{"formula": "Ge–Si bond oxidation in GeH(OH)₂-SiH₃ (SiGe cluster model) by aqueous H₂SO₅", "case": "3 further explicit waters, etchant at 1 mol/L, its parts already together, an alternative to the lowest path found, multistep oxidation", "xc": "ωB97M-V/C-PCM//B3LYP-D4", "remark": "this method missed its lab check; ωB97M-V's barriers for Ge and SiGe are far above those from measured etch rates", "largest free energy barrier at 25 °C measured from the reactants or any preceding minimum [kJ mol⁻¹]": 80.2}
{"formula": "aqueous oxidation of the Si-H bond of Si(GeH₃)₃-H (a SiGe cluster model) by H₂O₂ with NH₃", "case": "3 further explicit waters, etchant at 1 mol/L, its parts already together, multistep oxidation", "xc": "ωB97M-V/SMD//B3LYP-D4", "remark": "this method missed its lab check; probably too high, as this functional overestimates saddles with a long O-O bond", "largest free energy barrier at 25 °C measured from the reactants or any preceding minimum [kJ mol⁻¹]": 121.5, "log10 of the per-bond transition state theory rate in s⁻¹ at 25 °C with 1 M preformed etchant complex": -8.5}
{"formula": "breaking of the Y-O bond in a cluster model of Y₂O₃, YF₂(H₂O)-OY(OH)₂(H₂O), on reaction with H₃PO₄ in the aqueous phase", "case": "3 further explicit waters, etchant at 1 mol/L, an alternative to the lowest path found, a path on which the metal first binds the new group", "xc": "ωB97M-V/SMD//B3LYP-D4", "remark": "this method missed its lab check; the metal has fewer neighbors than in many solids, so may react far more easily than its film; the metal may hold too few waters; ωB97M-V's barriers on metals are below measured ones; forms with a further bridge, which can be much lower, were left out", "largest free energy barrier at 25 °C measured from the reactants or any preceding minimum [kJ mol⁻¹]": 46.5}
{"formula": "cleavage of the Si–O bond in the Hf silicate model cluster SiF₃-OHf(OH)₃ by aqueous HF in the presence of H₃O⁺", "case": "3 further explicit waters, etchant at 1 mol/L, its parts already together, an alternative to the lowest path found, associative path", "xc": "r2SCAN-D4/SMD//B3LYP-D4", "remark": "this method missed its lab check; the metal has fewer neighbors than in many solids, so may react far more easily than its film; the metal may hold too few waters; forms with a further bridge, which can be much lower, were left out", "largest free energy barrier at 25 °C measured from the reactants or any preceding minimum [kJ mol⁻¹]": 39.4}
{"formula": "aqueous oxidation of the Ge-H bond of GeH₂(SiH₃)-H (a SiGe cluster model) by H₂O₂ with NH₃", "case": "3 further explicit waters, etchant at 1 mol/L, its parts already together, one-step oxidation", "xc": "ωB97M-V/SMD//B3LYP-D4", "remark": "this method missed its lab check; B3LYP-D4 and ωB97M-V disagree, so the saddle may be misplaced; probably too high, as this functional overestimates saddles with a long O-O bond; ωB97M-V's barriers for Ge and SiGe are far above those from measured etch rates", "largest free energy barrier at 25 °C measured from the reactants or any preceding minimum [kJ mol⁻¹]": 159.9, "log10 of the per-bond transition state theory rate in s⁻¹ at 25 °C with 1 M preformed etchant complex": -15.2}
{"formula": "aqueous cleavage of the Si-O bond of Si(OH)2F-OH by F⁻ with NH4⁺", "case": "3 further explicit waters, etchant at 1 mol/L, its parts already together, associative path", "xc": "ωB97M-V/C-PCM//B3LYP-D4", "remark": "this method missed its lab check", "largest free energy barrier at 25 °C measured from the reactants or any preceding minimum [kJ mol⁻¹]": 46.1, "log10 of the per-bond transition state theory rate in s⁻¹ at 25 °C with 1 M preformed etchant complex": 4.7}
{"formula": "aqueous cleavage of the Ge-Si bond of Ge(OH)-Si at a corner of a ten-atom cage cut from silicon and capped with H, as on a (111) face, with Si elsewhere (a cluster model of SiGe) by HF", "case": "3 further explicit waters, etchant at 1 mol/L, direct path with no adduct", "xc": "LC-ωPBE-D3(BJ)/SMD//B3LYP-D4", "remark": "this method missed its lab check; ωB97M-V's barriers for Ge and SiGe are far above those from measured etch rates", "largest free energy barrier at 25 °C measured from the reactants or any preceding minimum [kJ mol⁻¹]": 171.8, "base-10 logarithm of the per-bond Eyring rate in s⁻¹ at 25 °C and an etchant concentration of 1 mol L⁻¹": -17.3}
{"formula": "Si(CH₃)₃-NHSiH₃ + NH₄⁺/F⁻ (aqueous Si–N cleavage, SiCN cluster model)", "case": "3 further explicit waters, etchant at 1 mol/L, its parts already together, associative path", "xc": "LC-ωPBE-D3(BJ)/SMD//B3LYP-D4", "remark": "this method missed its lab check; ωB97M-V's Si-N barriers are far below those from measured etch rates", "largest free energy barrier at 25 °C measured from the reactants or any preceding minimum [kJ mol⁻¹]": 72.5, "log10 of the per-bond transition state theory rate in s⁻¹ at 25 °C with 1 M preformed etchant complex": 0.1}
{"formula": "aqueous-phase Si–O bond-breaking reaction between HF and Si(OH)₃-OH", "case": "6 further explicit waters, etchant at 1 mol/L, associative path", "xc": "PBE0-D3(BJ)/SMD//B3LYP-D4", "remark": "this method missed its lab check", "largest free energy barrier at 25 °C measured from the reactants or any preceding minimum [kJ mol⁻¹]": 57.6, "base-10 logarithm of the per-bond Eyring rate in s⁻¹ at 25 °C and an etchant concentration of 1 mol L⁻¹": 2.7}
{"formula": "OH⁻-induced splitting of SiF₃-OSiH₃ (SiO₂ model cluster) at its Si–O bond under aqueous conditions", "case": "4 further explicit waters, etchant at 1 mol/L, associative path", "xc": "ωB97M-V/C-PCM//B3LYP-D4", "remark": "this method missed its lab check", "largest free energy barrier at 25 °C measured from the reactants or any preceding minimum [kJ mol⁻¹]": 66.4, "base-10 logarithm of the per-bond Eyring rate in s⁻¹ at 25 °C and an etchant concentration of 1 mol L⁻¹": 1.2}
{"formula": "Si–Ge bond oxidation in SiH₂(GeH₃)-GeH₃ (SiGe cluster model) by aqueous H₂O₂", "case": "1 further explicit water, etchant at 1 mol/L, one-step oxidation", "xc": "ωB97M-V/C-PCM//B3LYP-D4", "remark": "this method missed its lab check; ωB97M-V's barriers for Ge and SiGe are far above those from measured etch rates", "largest free energy barrier at 25 °C measured from the reactants or any preceding minimum [kJ mol⁻¹]": 148.2, "base-10 logarithm of the per-bond Eyring rate in s⁻¹ at 25 °C and an etchant concentration of 1 mol L⁻¹": -13.2}
{"formula": "the aqueous cleavage of the Hf-N bond of HfF3-NHHf(OH)3 (a cluster model of the oxidised surface of a nitride of Hf) by HCl", "case": "3 further explicit waters, etchant at 1 mol/L, its parts already together, a path on which the metal first binds the new group", "xc": "ωB97M-V/C-PCM//B3LYP-D4", "remark": "this method missed its lab check; the metal has fewer neighbors than in many solids, so may react far more easily than its film; the metal may hold too few waters; ωB97M-V's barriers on metals are below measured ones; forms with a further bridge, which can be much lower, were left out", "largest free energy barrier at 25 °C measured from the reactants or any preceding minimum [kJ mol⁻¹]": 76.1, "log10 of the per-bond transition state theory rate in s⁻¹ at 25 °C with 1 M preformed etchant complex": -0.5}
{"formula": "the aqueous cleavage of the Si-N bond of Si(NH2)(OH)2-NHSiH3 (a cluster model of silicon nitride) by HF with H3O⁺", "case": "3 further explicit waters, etchant at 1 mol/L, its parts already together, associative path", "xc": "PBE0-D3(BJ)/SMD//B3LYP-D4", "remark": "this method missed its lab check; probably overstates the barrier, as another protonated group would leave first; rough, as its top isn't a saddle; ωB97M-V's Si-N barriers are far below those from measured etch rates", "largest free energy barrier at 25 °C measured from the reactants or any preceding minimum [kJ mol⁻¹]": 22.9, "log10 of the per-bond transition state theory rate in s⁻¹ at 25 °C with 1 M preformed etchant complex": 8.8}
{"formula": "breaking of the Si-N bond of the SiN_x model cluster SiF₃-N(SiH₃)₂ by the H₃PO₄/H₃O⁺ pair in water", "case": "3 further explicit waters, etchant at 1 mol/L, its parts already together, associative path", "xc": "ωB97M-V/SMD//B3LYP-D4", "remark": "this method missed its lab check; ωB97M-V's Si-N barriers are far below those from measured etch rates", "largest free energy barrier at 25 °C measured from the reactants or any preceding minimum [kJ mol⁻¹]": 43.6, "log10 of the per-bond transition state theory rate in s⁻¹ at 25 °C with 1 M preformed etchant complex": 5.2}
{"formula": "HF₂⁻-induced splitting of SiH₂(GeH₃)-GeH₃ (SiGe model cluster) at its Si–Ge bond under aqueous conditions", "case": "4 further explicit waters, etchant at 1 mol/L, associative path", "xc": "LC-ωPBE-D3(BJ)/SMD//B3LYP-D4", "remark": "this method missed its lab check; ωB97M-V's barriers for Ge and SiGe are far above those from measured etch rates", "largest free energy barrier at 25 °C measured from the reactants or any preceding minimum [kJ mol⁻¹]": 104.8, "base-10 logarithm of the per-bond Eyring rate in s⁻¹ at 25 °C and an etchant concentration of 1 mol L⁻¹": -5.6}
{"formula": "aqueous etch step in which water breaks the Ge-O bond of Ge(OH)₃-OSiH₃ (cluster model for SiGe oxide)", "case": "1 further explicit water, in pure water, an alternative to the lowest path found, associative path", "xc": "LC-ωPBE-D3(BJ)/SMD//B3LYP-D4", "remark": "this method missed its lab check", "largest free energy barrier at 25 °C measured from the reactants or any preceding minimum [kJ mol⁻¹]": 83.1}
{"formula": "NH₂O⁻-induced splitting of GeH(SiH₃)₂-SiH₃ (SiGe model cluster) at its Ge–Si bond under aqueous conditions", "case": "3 further explicit waters, etchant at 1 mol/L, direct path with no adduct", "xc": "PBE0-D3(BJ)/SMD//B3LYP-D4", "remark": "this method missed its lab check; ωB97M-V's barriers for Ge and SiGe are far above those from measured etch rates", "largest free energy barrier at 25 °C measured from the reactants or any preceding minimum [kJ mol⁻¹]": 142.2, "base-10 logarithm of the per-bond Eyring rate in s⁻¹ at 25 °C and an etchant concentration of 1 mol L⁻¹": -12.1}
{"formula": "the aqueous cleavage of the Si-O bond of Si(OH)3-OSi(OH)3 (a cluster model of SiO2) by HF", "case": "2 further explicit waters, etchant at 1 mol/L, an alternative to the lowest path found, associative path", "xc": "ωB97M-V/SMD//B3LYP-D4", "remark": "this method missed its lab check", "largest free energy barrier at 25 °C measured from the reactants or any preceding minimum [kJ mol⁻¹]": 67.5}
{"formula": "Ge(SiH₃)(OH)₂–SiH₃ + H2O (aqueous Ge–Si cleavage, SiGe cluster model)", "case": "no further explicit waters, etchant at 1 mol/L, direct path with no adduct", "xc": "ωB97M-V/C-PCM//B3LYP-D4", "remark": "this method missed its lab check; ωB97M-V's barriers for Ge and SiGe are far above those from measured etch rates", "largest free energy barrier at 25 °C measured from the reactants or any preceding minimum [kJ mol⁻¹]": 183.7, "log10 of the Eyring rate constant per bond (s⁻¹) in pure water at 25 °C": -19.4}
{"formula": "the aqueous cleavage of the Si-O bond of Si(OH)3-OSi(CH3)3 (a cluster model of a silylated oxide or low-k film) by water", "case": "3 further explicit waters, in pure water, an alternative to the lowest path found, associative path", "xc": "PBE0-D3(BJ)/SMD//B3LYP-D4", "remark": "this method missed its lab check", "largest free energy barrier at 25 °C measured from the reactants or any preceding minimum [kJ mol⁻¹]": 97.4}
{"formula": "Si-N bond scission by aqueous H₃PO₄ in Si(NH₂)₃-NH₂ (a model cluster for Si3N4)", "case": "no further explicit waters, etchant at 1 mol/L, associative path", "xc": "ωB97M-V/SMD//B3LYP-D4", "remark": "this method missed its lab check; ωB97M-V's Si-N barriers are far below those from measured etch rates", "largest free energy barrier at 25 °C measured from the reactants or any preceding minimum [kJ mol⁻¹]": 33.2, "base-10 logarithm of the per-bond Eyring rate in s⁻¹ at 25 °C and an etchant concentration of 1 mol L⁻¹": 7.0}
{"formula": "aqueous oxidation of the Ge-Ge bond of Ge(OGeH3)3-GeH3 (a cluster model of germanium under its native oxide) by HO2⁻", "case": "3 further explicit waters, etchant at 1 mol/L, multistep oxidation", "xc": "PBE0-D3(BJ)/SMD//B3LYP-D4", "remark": "this method missed its lab check; ωB97M-V's barriers for Ge and SiGe are far above those from measured etch rates", "largest free energy barrier at 25 °C measured from the reactants or any preceding minimum [kJ mol⁻¹]": 63.5, "base-10 logarithm of the per-bond Eyring rate in s⁻¹ at 25 °C and an etchant concentration of 1 mol L⁻¹": 1.7}
{"formula": "H₂O₂-induced Ge–Ge bond oxidation in a GeH₂(GeH₃)-GeH₃ cluster modeling elemental Ge under aqueous conditions", "case": "6 further explicit waters, etchant at 1 mol/L, one-step oxidation", "xc": "LC-ωPBE-D3(BJ)/SMD//B3LYP-D4", "remark": "this method missed its lab check; ωB97M-V's barriers for Ge and SiGe are far above those from measured etch rates", "largest free energy barrier at 25 °C measured from the reactants or any preceding minimum [kJ mol⁻¹]": 204.2, "base-10 logarithm of the per-bond Eyring rate in s⁻¹ at 25 °C and an etchant concentration of 1 mol L⁻¹": -23.0}
{"formula": "aqueous cleavage of the Si-P bond of SiH2(OH)-PH2 (a cluster model of phosphorus-doped silicon) by water (helped by H3PO4)", "case": "3 further explicit waters, etchant at 1 mol/L, associative path", "xc": "LC-ωPBE-D3(BJ)/SMD//B3LYP-D4", "remark": "this method missed its lab check", "largest free energy barrier at 25 °C measured from the reactants or any preceding minimum [kJ mol⁻¹]": 65.6, "base-10 logarithm of the per-bond Eyring rate in s⁻¹ at 25 °C and an etchant concentration of 1 mol L⁻¹": 1.3}